DFT results

[r2SCAN meta-GGA] CaBiO2I [Cmcm, no. 63]: energy of formation = -2.05 eV/atom
[r²SCAN+SOC] BaTlSb [P63mc, no. 186] (remark: doubtful: it includes the strain energy of another functional's geometry): energy of formation = -0.84 eV/atom
[r2SCAN meta-GGA] La3YBi2Sb2 [Cmmm]: energy of formation = -1.38 eV/atom
[HSE06 hybrid DFT] Sr2SnO4 [P42/ncm, no. 138]: energy of formation = -2.48 eV/atom
[DFT (PBEsol)] VW2Ge3Si3 [I4mm, no. 107]: energy of formation = -0.27 eV/atom
[PET-OMAD-S (machine-learned potential)] Ti3Si2 [P4/mbm, no. 127]: energy of formation = -0.85 eV/atom
[DFT (PBEsol)] ScAu3 [Pmmn, no. 59]: energy of formation = -0.68 eV/atom
[r2SCAN meta-GGA] Ba2ZnSb2 [Cmc21]: energy of formation = -1.02 eV/atom
[DFT (PBEsol)] Li3ZnAg3 [Amm2, no. 38] (remark: doubtful: it relaxed to a cell whose proportions differ from the given one's by over 8%): energy of formation = -0.18 eV/atom
[r2SCAN meta-GGA] V3Cr5 [P4/mmm, no. 123]: energy of formation = 0.07 eV/atom
[DFT-LDA] Nb5Se4 [I4/m] (remark: doubtful: it includes the strain energy of another functional's geometry): energy of formation = -0.77 eV/atom
[DFT-LDA] Ni2Cu3Al3 [P-62m] (remark: doubtful: it includes the strain energy of another functional's geometry): energy of formation = -0.37 eV/atom